Computed values

Rb4OBrI (#107)
functional: PBEsol
mean atomic volume: 37.4 Å³/atom